First-principles data

According to HSE06, Ir2NiW (#139) has a lowest ω_opt(Γ) (< 0 if imaginary) of 115.3 1/cm. According to HSE06, As3KMg4 (#166) has a lowest ω_opt(Γ) (< 0 if imaginary) of 67.31 1/cm. At the MACE-MPA-0 (machine-learned potential) level, Zn8PdPt (P4/m) shows a lowest ω_opt(Γ) (< 0 if imaginary) of 77.16 1/cm. At the r2SCAN level, NaInSnO4 (I-4) shows a lowest ω_opt(Γ) (< 0 if imaginary) of 133.3 1/cm, a one-third of the trace of the high-frequency dielectric tensor of 3.075, a zero-frequency electronic refractive index (directional average) of 1.754 and a birefringence Δn (ne − no) of 0.064. According to HSE06, BCoPtY2 (#123) has a lowest ω_opt(Γ) (< 0 if imaginary) of -56.57 1/cm. According to MACE-MPA-0 (machine-learned potential), AgSc2Zr2 (#139) has a lowest ω_opt(Γ) (< 0 if imaginary) of 78.01 1/cm. At the PBEsol level, Ag4Br5Li (#87) shows a lowest ω_opt(Γ) (< 0 if imaginary) of 34.88 1/cm. According to r2SCAN, La2MgO6Si (#87) (+2.4% biaxial (001) strain at constant perpendicular cell length) has a lowest ω_opt(Γ) (< 0 if imaginary) of -77.29 1/cm, a one-third of the trace of the high-frequency dielectric tensor of 4.351, a zero-frequency electronic refractive index (directional average) of 2.086 and a birefringence Δn (ne − no) of 0.029. At the r2SCAN+D3(BJ) level, BaV2As2O11 (R-3m) shows a lowest ω_opt(Γ) (< 0 if imaginary) of -502.7 1/cm. At the PET-OMat-S (machine-learned potential) level, AuCaLa2 (#166) shows a lowest ω_opt(Γ) (< 0 if imaginary) of 50.18 1/cm. According to rev-vdW-DF2, delafossite LaCuO2 (R-3m) (+2.4% biaxial strain in the (0001) plane, other dimensions held) (remark: doubtful: the differences between the cells may be largely numerical noise or rounding) has a lowest ω_opt(Γ) (< 0 if imaginary) of 102.7 1/cm. At the PBEsol level, O2SSbZr4 (#187) shows a lowest ω_opt(Γ) (< 0 if imaginary) of 88.62 1/cm, a ρab (phonon-limited, 300 K) of 99.90 uOhm cm, a total EPC strength λ of 0.915 and a mean free path of electrons at 300 K of 2.406 nm. According to SevenNet-0 (machine-learned potential), CsO8S2Y (#164) has a lowest ω_opt(Γ) (< 0 if imaginary) of -34.74 1/cm. According to PBEsol, AuMg3Pt2 (#123) has a lowest ω_opt(Γ) (< 0 if imaginary) of 61.79 1/cm. At the HSE06 level, AlCu2InSe4 (#82) shows a lowest ω_opt(Γ) (< 0 if imaginary) of 59.70 1/cm. At the r2SCAN level, Li2Se (Fdd2) shows a lowest ω_opt(Γ) (< 0 if imaginary) of 46.96 1/cm, a one-third of the trace of the high-frequency dielectric tensor of 4.357 and a zero-frequency electronic refractive index (directional average) of 2.087. At the rVV10 level, AsSiTe2Zr2 (#115) shows a lowest ω_opt(Γ) (< 0 if imaginary) of 63.31 1/cm. At the PBEsol level, InLaN4Sc2 (#47) shows a lowest ω_opt(Γ) (< 0 if imaginary) of -261.8 1/cm. According to BEEF-vdW, GaOSc3 (#221) (using the Sc3FeO cell parameters) has a lowest ω_opt(Γ) (< 0 if imaginary) of 144.0 1/cm. According to HSE06, B2MgS3Se (#8) (+2.25% biaxial (100) strain at constant perpendicular cell length) has a lowest ω_opt(Γ) (< 0 if imaginary) of 104.0 1/cm. According to PBEsol, triclinic double perovskite MgMoO6Sr2 has a lowest ω_opt(Γ) (< 0 if imaginary) of 28.06 1/cm. According to PBEsol, Be4CdTe5 (#119) (+0.8% [001] uniaxial strain) has a lowest ω_opt(Γ) (< 0 if imaginary) of 39.74 1/cm. According to PBEsol, CsAuF6 (R-3m) (+1% biaxial strain in the (0001) plane, other dimensions held) has a lowest ω_opt(Γ) (< 0 if imaginary) of -46.18 1/cm. According to PBEsol, HfPRh (#189) has a lowest ω_opt(Γ) (< 0 if imaginary) of 93.35 1/cm.